Calculations on O interstitial in low-density amorphous InGaZnO4 (4.75 g/cm³) with r2SCAN (remark: a learned potential made the glass; not checked against measurements; it may sooner change its charge at most sites; a lower hop is often missed) yield a standard deviation over sites of the lowest single-hop barrier (charge 0, the O-O bond passes to another pair of O) of 0.14 eV.